Calculations on the reaction N2H4* → 2 NH2* on Mo(110) precovered with 1.7 (CH3)3CN per nm² (1.75 nm² cell) with harmonic transition-state theory on RPBE//rev-vdW-DF2 (remark: any barrier to entering the layer is left out) yield a log10 of the reactive sticking probability at 300 °C, assuming no blocking by the layer of 0.0.
Calculations on the reaction Ru(acac)3* → Ru(CH3C(O)CHC(CH2)O)(acac)2* + H* on Ru(0001) precovered with 5.0 H per nm² (1.59 nm² cell, acac: acetylacetonate) with harmonic transition-state theory on RPBE//rev-vdW-DF2 (remark: the search may have missed a lower arrangement of the layer; any barrier to entering the layer is left out; may be too fast, as any rise to the separated fragments isn't counted) yield a log10 of the reactive sticking probability at 300 °C, assuming no blocking by the layer of -23.4.